Calculated properties

## monoclinic lanthanum disulfide
DFT (PBEsol) results
a-axis lattice constant: 8.100 angstrom
lattice parameter b: 4.074 angstrom
c: 8.070 angstrom

## FeNi5O6 (C2/m, no. 12), Li_{Ni} defect (site 1 of 3), 1/10 substitution
WC results
remark: not the ground state
DOS near E_F (about ±0.4 eV): 0.675 states/eV per atom
spin polarisation in the vicinity of the Fermi level: -42.50 %
total spin moment m_s of the cell: 25.89 μ_B
largest local spin magnetic moment μ_spin: 3.852 μ_B

## CsO (Immm), (010) surface, 9.5 Å film
DFT (PBEsol) results
electron affinity χ: 1.17 eV

## Li3PS4 (I-42m), (100) surface, 11.1 Å film
r2SCAN+rVV10 results
surface formation energy: 0.63 J/m2

## potassium, (110) film, approximately 11 Å thick
PBEsol+D3 results
DOS near E_F (about ±0.2 eV): 0.889 states/eV per atom

## Ge2MgO6Zn (Pmc21, no. 26), neutral Mg_{Zn} defect, 40-atom supercell
DFT (PBE) results
mean outward relaxation of the nearest neighbours around the defect: 0.002 angstrom
maximum host-atom displacement: 0.086 angstrom

## C5Si4Ta (Imm2, no. 44)
DFT (PBEsol) results
DOS near E_F (about ±0.4 eV): 0.208 states/eV per atom

## Al2NP (P3m1), (11-20) surface, 6.9 Å film
DFT (PBEsol) results
nearest-neighbor distance averaged over all atoms: 1.969 angstrom
extent of the slab's atomic coordinates along the surface normal: 6.375 angstrom
shortest interatomic distance d_min: 1.815 angstrom

## lithium gallium selenide(11-20) (R3m, no. 160), slab thickness = 8.1 Å
DFT (PBEsol) results
VBM depth below vacuum: 5.77 eV

## MoN7W6 (P-6m2, no. 187), Cl_{N} defect (site 2 of 4), Cl doping level: 14.3%
DFT (PBE) results
DOS near E_F (about ±0.4 eV): 0.490 states/eV per atom

## Cd2MgO4Zn (Pm, no. 6), neutral Zn_{Cd} defect (site 1 of 2), 32-atom supercell
DFT (PBEsol) results
theoretical maximum gap around the Fermi energy: 0.516 eV
theoretical occupied-unoccupied gap: 0.516 eV

## Al2FeMnSn2(0 0 1) (P-4m2, no. 115), slab thickness = 6.0 Å
DFT (PBE) results
total magnetic moment per atom: 0.50 μB/atom